Simulation summary

When Co2Al9 (No. 14) (r2SCAN-optimized geometry with lattice parameters a < b < c) is calculated with PBEsol + Boltzmann transport with a constant mean free path (remark: the same calculation in r2SCAN missed its lab check; so anisotropic that a polycrystal's value can lie far from the mean), the effective carrier density derived from the magnitude of the averaged Hall coefficient at 295 K is 2.51 ×10²² cm⁻³ and the μ_Hall/ℓ (T = 295 K, MFP ℓ in nm) is 0.993 cm² V⁻¹ s⁻¹.